crystal & system & functional & remark & reverse Ea relative to isolated adsorbed products [eV] \\
\hline
boron-assisted abstraction MoCl5* + B* → MoCl4* + BCl* on Mo(110) precovered with 23.2 B per nm² & surface cell area 1.12 nm² & optB88-vdW//rev-vdW-DF2 & the same calculation in rev-vdW-DF2 missed its lab check on clean surfaces' barriers; an adsorbed state may be short-lived; the barrier may be too low, as DFT didn't follow the whole path; DFT didn't follow the whole path & 3.20 \\